First-principles data

Hf_Mo in free-standing monolayer 2H-MoSe$_2$ by HSE06 (remark: such sites, shapes and spins missed their lab check) => shortest Hf–Se interatomic distance at charge +1 2.62 Å, Bader charge of the Hf atom in charge state +1 1.91 e, shortest Hf–Se interatomic distance at charge 0 2.61 Å, Bader charge of the Hf atom in charge state 0 1.89 e, total spin moment, charge state -1 1 μB, shortest Hf–Se interatomic distance at charge -1 2.59 Å